Calculated properties

With optB88-vdW//r²SCAN+rVV10, we obtain for the reaction O-H* + RuCp2 → O-Ru(C5H5)* + CpH (RuCp2 = bis(cyclopentadienyl)ruthenium) at a full inhibitor layer of trimethoxy(propyl)silane (bound by Si(nPr)(OMe)3 + H* → SiC5H13O2* + CH4O; 2.8 per nm²) on amorphous SiO2 with 4.1 OH per nm² (1.45 nm² cell) (remark: not checked against measurements; from a constrained structure, not a true saddle; one patch of a glass that a learned potential made; the slab has a lower form) an energy of the transition state with respect to the separated reactants of 4.83 eV, an ETS − EIS, with the adsorbed state as initial state (IS) of 5.53 eV and an inhibitor-induced shift in transition-state energy (inhibited minus uninhibited surface, each at its best site) of 4.58 eV.
With r²SCAN+rVV10, we obtain for the reaction O-H* + Hf(NMe2)4 → O-Hf(NMe2)3* + HNMe2 (Hf(NMe2)4 = tetrakis(dimethylamido)hafnium) at a full inhibitor layer of acetic acid (bound by AcOH + OH* → C2H3O2* + H2O; 5.7 per nm²), less one molecule per cell, on native oxide of Co metal (wurtzite CoO(0001) model, 5.7 bridging OH groups per nm²) (1.40 nm² cell) (remark: not checked against measurements) an energy of the transition state with respect to the separated reactants of 0.46 eV, an ETS − EIS, with the adsorbed state as initial state (IS) of 1.30 eV, an energy of the adsorbed products relative to the separated reactants of -0.36 eV and an E(separated products) − E(separated reactants) of -0.47 eV.
With rev-vdW-DF2//r²SCAN+rVV10, we obtain for the reaction Hf(NEtMe)4 → Hf(NEtMe)3* + NEtMe* (Hf(NEtMe)4 = tetrakis(ethylmethylamido)hafnium) at a full inhibitor layer of ethanol (bound by EtOH → C2H5O* + ½ H2; 6.7 per nm²), less one molecule per cell, on clean (110) facet of W (1.48 nm² cell) (remark: not checked against measurements; a higher saddle may lie on the way; from a constrained structure, not a true saddle; the reference layer relaxed to a lower form) an energy of the transition state with respect to the separated reactants of 3.06 eV, an ETS − EIS, with the adsorbed state as initial state (IS) of 3.77 eV and an inhibitor-induced shift in transition-state energy (inhibited minus uninhibited surface, each at its best site) of 5.76 eV.
Calculations on the reaction N-H* + HfCl4 → N-HfCl3* + HCl at a full inhibitor layer of HCOOH (bound by HCOOH + NH2* → CHO2* + NH3; 4.3 per nm²), less one molecule per cell, on a-Si3N4 slab terminated by NH2 (4.3 nm⁻²) and NH (4.3 nm⁻²) (1.16 nm² cell) with r²SCAN+rVV10 (remark: not checked against measurements; its edge-sharing tetrahedra may be unusually reactive; one patch of a glass that a learned potential made; the slab has a lower form) yield an energy of the transition state with respect to the separated reactants of -0.03 eV, an ETS − EIS, with the adsorbed state as initial state (IS) of 1.55 eV, an inhibitor-induced shift in transition-state energy (inhibited minus uninhibited surface, each at its best site) of 1.26 eV, an energy of the adsorbed products relative to the separated reactants of -0.18 eV and an E(separated products) − E(separated reactants) of 0.31 eV.
Calculations on the reaction [C2H5O]* + Hf(NEtMe)4 → NEtMe* + [C2H5O]Hf(NEtMe)3 (Hf(NEtMe)4 = tetrakis(ethylmethylamido)hafnium) at a full inhibitor layer of ethanol (bound by EtOH → C2H5O* + ½ H2; 4.7 per nm²) on bare Cu(111) (1.48 nm² cell) with rev-vdW-DF2//r²SCAN+rVV10 (remark: not checked against measurements; from a constrained structure, not a true saddle) yield an energy of the transition state with respect to the separated reactants of 0.47 eV and an ETS − EIS, with the adsorbed state as initial state (IS) of 1.11 eV.
With optB88-vdW//r²SCAN+rVV10, we obtain for the reaction Mo(CO)6 → Mo(CO)5* + CO* at a full inhibitor layer of methanethiol (bound by MeSH → CH3S* + ½ H2; 7.8 per nm²) on bare Mo(110) (1.54 nm² cell) (remark: not checked against measurements; from a constrained structure, not a true saddle) an energy of the transition state with respect to the separated reactants of 0.64 eV, an ETS − EIS, with the adsorbed state as initial state (IS) of 1.18 eV and an inhibitor-induced shift in transition-state energy (inhibited minus uninhibited surface, each at its best site) of 4.95 eV.
Calculations on the reaction Si-O + H2O → Si-OH + H-O of one molecule with one Si-O bond in organosilica glass (SiCOH) with Si:CH3 = 3:1 (model composition Si30C10O55H30) (at one 1.62 Å bond picked as typical, with the attacked Si bonded to 4 O, and the leaving O to 2 Si at an angle of 132° to the bond) with rev-vdW-DF2 on r²SCAN+rVV10 geometries (remark: barely checked against measurements; the glass is a bond-switching model; probably about 0.2 eV too low, to judge by coupled cluster on molecules) yield a TS energy (relative to the isolated molecule and bare glass) of 1.46 eV and an activation energy relative to the molecule's lowest-energy state next to the bond of 1.88 eV.
With rev-vdW-DF2//r²SCAN+rVV10, we obtain for the reaction HfCl4 → HfCl3* + Cl* at a full inhibitor layer of aniline (bound by aniline → C6H6N* + ½ H2; 1.9 per nm²), less one molecule per cell, on clean (0001) facet of Ru (1.57 nm² cell) (remark: not checked against measurements) an energy of the transition state with respect to the separated reactants of -2.35 eV, an ETS − EIS, with the adsorbed state as initial state (IS) of 0.59 eV, an inhibitor-induced shift in transition-state energy (inhibited minus uninhibited surface, each at its best site) of -0.02 eV and an energy of the adsorbed products relative to the separated reactants of -2.49 eV.
With rev-vdW-DF2//r²SCAN+rVV10, we obtain for the reaction MoCl5 → MoCl4* + Cl* at a full inhibitor layer of aniline (bound by aniline + OH* → C6H6N* + H2O; 2.3 per nm²), less one molecule per cell, on hydroxylated monoclinic ZrO2 (-111) surface with a bridging OH density of 4.5 nm⁻² (1.33 nm² cell) (remark: not checked against measurements) an energy of the transition state with respect to the separated reactants of -1.57 eV, an ETS − EIS, with the adsorbed state as initial state (IS) of 0.49 eV, an inhibitor-induced shift in transition-state energy (inhibited minus uninhibited surface, each at its best site) of 0.91 eV and an energy of the adsorbed products relative to the separated reactants of -2.22 eV.
With ωB97M-V//r²SCAN+rVV10, we obtain for the reaction [C6H6N]* + Mo(CO)6 → [C6H6N]Mo(CO)5* + CO at a full inhibitor layer of aniline (bound by aniline + OH* → C6H6N* + H2O; 4.5 per nm²), less one molecule per cell, on amorphous Al2O3 with 7.2 OH/nm² (1.11 nm² cell) (remark: not checked against measurements; one patch of a glass that a learned potential made; the slab has a lower form) an energy of the transition state with respect to the separated reactants of 1.05 eV, an ETS − EIS, with the adsorbed state as initial state (IS) of 1.55 eV, an energy of the adsorbed products relative to the separated reactants of 0.21 eV and an E(separated products) − E(separated reactants) of 0.22 eV.
Calculations on the reaction Si-H + HBr → Si-Br + H2 of one molecule with one Si-H bond in hydrogenated amorphous silicon nitride (a-SiN:H, 20 at.% H, Si44N62H26 supercell) (at one 1.48 Å bond picked for a low transition state, with the attacked Si bonded to H at 1.48, N at 1.74, N at 1.75 and N at 1.78 Å, and the leaving H to 1 Si) with r²SCAN+rVV10 (remark: barely checked against measurements; the glass is a bond-switching model; probably about 0.2 eV too low, to judge by coupled cluster on molecules) yield a TS energy (relative to the isolated molecule and bare glass) of 0.77 eV and an activation energy relative to the molecule's lowest-energy state next to the bond of 1.49 eV.
With rev-vdW-DF2//r²SCAN+rVV10, we obtain for the reaction [C4H4N]* + MoO2Cl2 → Cl* + [C4H4N]MoO2Cl* at a full inhibitor layer of pyrrole (bound by pyrrole → C4H4N* + ½ H2; 3.9 per nm²) on bare TiN(100) (1.78 nm² cell) (remark: not checked against measurements; its electronic state is in doubt; other bonds change too) an energy of the transition state with respect to the separated reactants of -0.99 eV and an ETS − EIS, with the adsorbed state as initial state (IS) of 0.63 eV.